Calculated properties

Within r2SCAN meta-GGA, calcium impurity atoms dissolved in rhodium metal (Rh) (Fm-3m) (remark: this method missed its lab check on differences between solutes) is found to have an equilibrium activation energy of diffusion by vacancies, from its most stable site of 3.17 eV. Lithium impurity atoms dissolved in zirconium (Zr) (P6₃/mmc) was studied in optB86b-vdW on r²SCAN geometries (remark: the same calculation in r2SCAN missed its lab check on differences between solutes), where its equilibrium activation energy of diffusion by vacancies, from its most stable site equals 2.65 eV. Titanium impurity atoms dissolved in tungsten (W) (Pm-3n) was studied in optB86b-vdW on r²SCAN geometries (remark: the same calculation in r2SCAN missed its lab check on differences between solutes), where its equilibrium activation energy of diffusion by vacancies, from its most stable site equals 6.44 eV. Beryllium impurity atoms dissolved in elemental silver (Ag) (Fm-3m) was studied in PBEsol on r²SCAN geometries (remark: the same calculation in r2SCAN missed its lab check on differences between solutes), where its equilibrium activation energy of diffusion by vacancies, from its most stable site equals 1.39 eV. Dissolved Sc in Hf (P63/mmc) was studied in RPBE on r²SCAN geometries (remark: the same calculation in r2SCAN missed its lab check on differences between solutes), where its equilibrium activation energy of diffusion by vacancies, from its most stable site equals 3.23 eV. Within RPBE on r²SCAN geometries, dissolved La in Ta (Im-3m) (remark: the same calculation in r2SCAN missed its lab check on differences between solutes) is found to have an equilibrium activation energy of diffusion by vacancies, from its most stable site of 3.00 eV.